rhombohedral CuInSn2O6 (R3) by DFT (PBE) → cell parameter a 5.472 angstrom, unit-cell parameter c 14.99 angstrom